At the PET-OMAD-S (machine-learned potential) level, Cu₂HgCl₃I in P1 shows a ΔE_f of -0.5 eV atom⁻¹.

According to SCAN, YZrNb₂Ge₂ in P4mm has a ΔE_f of -0.7 eV atom⁻¹.

According to r2SCAN meta-GGA, Ti₃Nb₃Al₂C₄ in P3̄m1 has a ΔE_f of -0.8 eV atom⁻¹.

At the DFT-LDA level, InSiTe₃ in P3̄1m shows a ΔE_f of -0.2 eV atom⁻¹.